CoNiSi [Pnma] by HSEsol → density of states within about 0.4 eV of the Fermi energy 0.530 states/eV per atom